[r2SCAN+rVV10] OH-terminated α-cristobalite SiO2(101) with 4.9 single Si-OH groups per nm², band of the bend of CH bonded to two C and Ru (mixed with the C-C stretch of CH bonded to two C and Ru; the 4th highest in wavenumber of 8 such; 2 modes per cell) at the reacting site after the step Ru(chd)(CO)3 → Ru(chd)(CO)2* + CO (chd = 1,3-cyclohexadiene), simulation cell of 1.6 nm² (remark: not checked against measurements; the product may have lower forms): absolute IR intensity A per cell (E-field perpendicular to the surface) = 0.2 km/mol